Calculated properties

Q: What does LAK on r2SCAN geometries give for a Zn atom (bonded to 4 O; 3.31 Å from the defect) at interstitial H (charge -1; as a hydroxyl; nearest metals Ga at 2.4 Å, Zn at 2.6 Å, Zn at 2.7 Å, Zn at 3.1 Å and Ga at 3.2 Å) in amorphous gallium zinc oxide with an atomic Ga:Zn ratio of 2:1 (remark: such values missed their lab check; a learned potential made the glass; metals trap two of the electrons)?
A: The quadrupole coupling C_Q of ⁶⁷Zn is -30.1 MHz.

Task: estimate the r2SCAN result for a Zn atom (bonded to 3 O and 1 H; to 4 O without the defect; 1.76 Å from the defect) at an O vacancy holding two H (charge 0; as two H on metals; the missing O was bonded to 1 Ga and 3 Zn; nearest metals Ga at 1.6 Å, Zn at 2.1 Å, Zn at 2.2 Å, Zn at 2.7 Å and Zn at 3.4 Å) in amorphous In-Ga-Zn oxide (In:Ga:Zn = 1:3:6) (remark: such values missed their lab check; a learned potential made the glass).
Answer: quadrupole coupling C_Q of ⁶⁷Zn -24.5 MHz and field-gradient asymmetry η 0.77

Q: What does r2SCAN give for a Zn atom (bonded to 4 O; 2.39 Å from the defect) (the lower in coupling of 2 such) at interstitial H (charge -1; as a hydroxyl; nearest metals Zn at 2.4 Å, Zn at 2.4 Å, Zn at 2.4 Å, Zn at 2.7 Å and Ga at 2.9 Å) in amorphous gallium zinc oxide with an atomic Ga:Zn ratio of 1:2 (remark: such values missed their lab check; a learned potential made the glass; it may ionize in a larger cell; metals trap two of the electrons, and in HSE06 such forms are almost never as stable as charge +1; includes a lasting rearrangement of the glass; the sign means little, as η is near 1)?
A: The quadrupole coupling C_Q of ⁶⁷Zn is -26.0 MHz and the field-gradient asymmetry η is 0.91.

Q: What does HSE06 on r2SCAN geometries give for a Zn atom (bonded to 5 O; 2.74 Å from the defect) at interstitial H (charge -1; as a hydroxyl; nearest metals Zn at 2.2 Å, In at 2.4 Å, In at 2.6 Å, Zn at 2.7 Å and Zn at 2.8 Å) in amorphous indium gallium zinc oxide with an atomic ratio of In:Ga:Zn = 2:1:3 (remark: such values missed their lab check; a learned potential made the glass; it may ionize in a larger cell; metals trap two of the electrons, and in HSE06 such forms are almost never as stable as charge +1)?
A: The quadrupole coupling C_Q of ⁶⁷Zn is 12.7 MHz.

Q: What does LAK on r2SCAN geometries give for a Zn atom (bonded to 4 O; to 5 O without the defect; 2.95 Å from the defect) at interstitial H (charge -1; as H on metal; nearest metals Ga at 1.7 Å, In at 1.9 Å, Zn at 2.8 Å, Zn at 2.9 Å and Zn at 3.2 Å) in amorphous indium gallium zinc oxide with an atomic ratio of In:Ga:Zn = 1:1:2 (remark: such values missed their lab check; a learned potential made the glass; usually not the lowest form at this charge)?
A: The quadrupole coupling C_Q of ⁶⁷Zn is 31.8 MHz.

Q: What does HSE06 on r2SCAN geometries give for a Zn atom (bonded to 4 O at 1.96 to 2.01 Å) in amorphous gallium zinc oxide with an atomic Ga:Zn ratio of 1:5 (pristine, quenched model 3) (remark: such values missed their lab check; a learned potential made the glass; the sign means little, as η is near 1)?
A: The quadrupole coupling C_Q of ⁶⁷Zn is 7.9 MHz.

Task: estimate the r2SCAN result for a Zn atom (bonded to 4 O; to 5 O without the defect; 3.57 Å from the defect) at interstitial H (charge -1; as H on metal; nearest metals Zn at 1.7 Å, Zn at 1.7 Å, Zn at 1.9 Å, Zn at 3.1 Å and Zn at 3.2 Å) in amorphous indium zinc oxide with an atomic In:Zn ratio of 1:5 (remark: such values missed their lab check; a learned potential made the glass; usually not the lowest form at this charge).
Answer: quadrupole coupling C_Q of ⁶⁷Zn -21.5 MHz and field-gradient asymmetry η 0.68

Task: estimate the LAK on r2SCAN geometries result for a Zn atom (bonded to 5 O; to 4 O without the defect; 3.59 Å from the defect) at interstitial H (charge -1; as a hydroxyl; nearest metals Zn at 2.4 Å, Ga at 2.5 Å, Ga at 2.6 Å, Zn at 2.7 Å and Ga at 3.0 Å) in amorphous Ga-Zn oxide (Ga:Zn = 1:1) (remark: such values missed their lab check; a learned potential made the glass; metals trap two of the electrons; includes a lasting rearrangement of the glass).
Answer: quadrupole coupling C_Q of ⁶⁷Zn 29.6 MHz

Task: estimate the r2SCAN result for a Zn atom (bonded to 4 O at 1.90 to 1.98 Å) in amorphous indium zinc oxide with an atomic In:Zn ratio of 1:3 (pristine, quenched model 7) (remark: such values missed their lab check; a learned potential made the glass).
Answer: quadrupole coupling C_Q of ⁶⁷Zn -14.6 MHz and field-gradient asymmetry η 0.72

Task: estimate the LAK on r2SCAN geometries result for a Zn atom (bonded to 4 O; 3.76 Å from the defect) at an O vacancy holding one H (charge +1; as H on metal; the missing O was bonded to 1 In and 3 Zn; nearest metals Zn at 1.9 Å, Zn at 2.3 Å, Zn at 2.5 Å, In at 2.8 Å and Zn at 3.8 Å) in amorphous indium gallium zinc oxide with an atomic ratio of In:Ga:Zn = 2:1:2 (remark: such values missed their lab check; a learned potential made the glass; the sign means little, as η is near 1).
Answer: quadrupole coupling C_Q of ⁶⁷Zn 21.8 MHz

Q: What does HSE06 on r2SCAN geometries give for a Zn atom (neighbours O at 1.91, 1.96, 2.01 and 2.01 Å; nearest metal In at 2.86 Å; 2.46 Å from the defect) at interstitial H (charge +1; as a hydroxyl; nearest metals Zn at 2.4 Å, Zn at 2.5 Å, Zn at 2.6 Å, In at 2.7 Å and Zn at 3.0 Å) in amorphous indium zinc oxide with an atomic In:Zn ratio of 1:2 (remark: such values missed their lab check; a learned potential made the glass)?
A: The quadrupole coupling C_Q of ⁶⁷Zn is -17.8 MHz and the field-gradient asymmetry η is 0.80.

Task: estimate the r2SCAN result for a Zn atom (bonded to 3 O; to 4 O without the defect; 1.77 Å from the defect) at an O vacancy with one H 3.0 Å away (charge -1; as H on metal; the missing O was bonded to 2 Ga and 1 Zn; the metals nearest to the vacant site are Zn at 1.8 Å, In at 2.0 Å, In at 2.5 Å, Ga at 3.3 Å and Ga at 3.5 Å) in amorphous indium gallium zinc oxide with an atomic ratio of In:Ga:Zn = 2:3:1 (remark: such values missed their lab check; a learned potential made the glass; metals trap two of the electrons, and in HSE06 such forms are almost never as stable as charge +1; includes a lasting rearrangement of the glass).
Answer: quadrupole coupling C_Q of ⁶⁷Zn 24.4 MHz and field-gradient asymmetry η 0.40

Q: What does r2SCAN give for a Zn atom (bonded to 4 O; 3.88 Å from the defect) at interstitial H (charge -1; as H on metal; nearest metals Zn at 1.6 Å, In at 2.0 Å, In at 2.7 Å, Zn at 2.7 Å and Zn at 2.8 Å) in amorphous indium zinc oxide with an atomic In:Zn ratio of 1:1 (remark: such values missed their lab check; a learned potential made the glass; usually not the lowest form at this charge; includes a lasting rearrangement of the glass)?
A: The quadrupole coupling C_Q of ⁶⁷Zn is 26.4 MHz and the field-gradient asymmetry η is 0.21.

Q: What does LAK on r2SCAN geometries give for a Zn atom (bonded to 4 O; 2.81 Å from the defect) at interstitial H (charge +1; as a hydroxyl; nearest metals In at 2.8 Å, Zn at 2.8 Å, In at 2.9 Å, Ga at 3.4 Å and In at 3.7 Å) in amorphous indium gallium zinc oxide with an atomic ratio of In:Ga:Zn = 10:1:1 (remark: such values missed their lab check; a learned potential made the glass; includes a lasting rearrangement of the glass)?
A: The quadrupole coupling C_Q of ⁶⁷Zn is 32.2 MHz.

Q: What does HSE06 on r2SCAN geometries give for a Zn atom (bonded to 4 O; to 5 O without the defect; 2.96 Å from the defect) at interstitial H (charge -1; as H on metal; nearest metals In at 2.0 Å, In at 2.1 Å, In at 2.8 Å, In at 3.0 Å and Zn at 3.0 Å) in amorphous In-Zn oxide (In:Zn = 2:1) (remark: such values missed their lab check; a learned potential made the glass; usually not the lowest form at this charge; includes a lasting rearrangement of the glass)?
A: The quadrupole coupling C_Q of ⁶⁷Zn is -38.3 MHz.

Q: What does HSE06 on r2SCAN geometries give for a Zn atom (bonded to 4 O at 1.89 to 2.02 Å) in amorphous indium zinc oxide with an atomic In:Zn ratio of 5:1 (pristine, quenched model 5) (remark: such values missed their lab check; a learned potential made the glass)?
A: The quadrupole coupling C_Q of ⁶⁷Zn is -24.3 MHz.